Computed values

Within PBEsol, hexagonal Ga2Y [P6/mmm, No. 191] (-1.5% (11-20) biaxial strain) is found to have a strain component in the direction normal to (11-20) of 0.827 %.
Within PBEsol, rhombohedral zinc silicon nitride [R3m, No. 160] (+4.5% (11-20) biaxial strain) is found to have a strain component in the direction normal to (11-20) of -2.249 %.
T2-Al2MgC2 [P-3m1, No. 164] (-1.6% (11-20) biaxial strain) was studied in PBEsol, where its strain component in the direction normal to (11-20) equals 0.697 %.
Al3NP2 [P3m1] (-0.8% biaxial strain in the (11-20) plane) was studied in r2SCAN, where its strain component in the direction normal to (11-20) equals 0.594 %.